Computed values

1. PdCuO₂ in R-3m: r2SCAN (remark: without LO-TO splitting) highest zone-center phonon frequency 600 cm-1